{"compound": "Ca₃Y₂Sb₃O₁₄", "space_group": "C2/m", "method": "r²SCAN", "O 2p orbital occupancy per atom": 5.1, "barycentre of the filled part of the O 2p band referenced to the Fermi energy [eV]": -1.88}
{"compound": "Zn₃Sn", "space_group": "P1̄", "method": "r²SCAN", "mean atomic volume [Å³ per atom]": 19}
{"compound": "Ag3Ga2Al6", "space_group": "R-3m", "method": "r²SCAN", "optical absorption per unit volume of a small spherical particle in water between 400 and 700 nm [μm²/μm³]": 4.5, "optical absorption per unit volume of a small spherical particle in water between 700 and 1350 nm [μm²/μm³]": 1.1}
{"compound": "Na4CoAuO5", "space_group": "Cmcm", "method": "r2SCAN+U", "m_e* along b [mₑ]": 12, "effective electron mass in the a direction [mₑ]": 19, "m_e* along c [mₑ]": 24}
{"compound": "SnH3SBr3", "space_group": "Pmc21", "method": "HSE06", "theoretical E_gap [eV]": 1.4}
{"compound": "YScTeS", "space_group": "R3m", "method": "r²SCAN", "average Bader volume of Y [Å3]": 15.6, "average Bader volume of Sc [Å3]": 12.9, "average Bader volume of Te [Å3]": 36.6, "average Bader volume of S [Å3]": 27.2}
{"compound": "Sr₂IrGe₂", "space_group": "C2/m", "method": "r²SCAN", "DOS(E_F) (with SOC) [per eV per atom]": 0.47}
{"compound": "Sr2MnUO6", "space_group": "P21/c", "method": "r2SCAN+U", "mean local plus induced spin moment per Mn atom [μ_B]": 5}
{"compound": "Y2Ru3Si", "space_group": "P63/mmc", "system": "99Ru Mössbauer spectrum", "method": "r²SCAN", "Ru Mössbauer shift δ (w.r.t. Ru metal) [mm/s]": -0.04, "signed quadrupole coupling constant (QCC) of Ru [mm/s]": -0.62, "main component V_zz of the EFG tensor at Ru [×10²¹ V/m²]": -7.95, "EFG asymmetry parameter η at the Ru site": 0.78}
{"compound": "MgNb₂B₆", "space_group": "P6/mmm", "method": "r²SCAN", "G [GPa]": 233, "elastic modulus [GPa]": 533, "transverse contraction ratio": 0.14, "density [g/cm^3]": 5.53, "incompressibility K [GPa]": 249, "A_U": 0.11}
{"compound": "ScZrAu2Ga2", "space_group": "P-6m2", "method": "r²SCAN", "resistivity × MFP, worst axis [×10⁻¹⁶ Ω m²]": 25.3}
{"compound": "EuMgCdAs₂", "space_group": "P3m1", "method": "r²SCAN", "Im ε_inter at ħω = 0.5 eV": 7.8, "Im ε_inter at ħω = 0.75 eV": 5.2, "Im ε_inter at ħω = 1 eV": 4.5, "Im ε_inter at ħω = 1.25 eV": 3.3, "Im ε_inter at ħω = 1.5 eV": 3.1, "Im ε_inter at ħω = 2 eV": 2.9}
{"compound": "CsGaS₃", "space_group": "P2₁/c", "method": "r2SCAN+rVV10", "S 3p-band center vs. VBM (occupied states) [eV]": -2.48}
{"compound": "Y₆IrZn₅", "space_group": "Cmmm", "method": "r²SCAN", "Y 4d orbital occupancy per atom": 2.4, "barycentre of the filled part of the Y 4d band referenced to the Fermi energy [eV]": -1.96, "Ir 5d orbital occupancy per atom": 8.1, "barycentre of the filled part of the Ir 5d band referenced to the Fermi energy [eV]": -2.63, "Zn 3d orbital occupancy per atom": 9.9, "barycentre of the filled part of the Zn 3d band referenced to the Fermi energy [eV]": -7.27}
{"compound": "HfRhAu₂", "space_group": "P4/nmm", "method": "r²SCAN", "reflectance trough wavelength [nm]": 620, "reflectance at the local minimum of the reflection spectrum [%]": 45}
{"compound": "Rh₂FeGa", "space_group": "Fm3̄m", "method": "r2SCAN+SOC", "orbital contribution to the Rh magnetic moment with spins oriented along the a axis [μ_B]": 0.025, "orbital contribution to the Fe magnetic moment with spins oriented along the a axis [μ_B]": 0.051}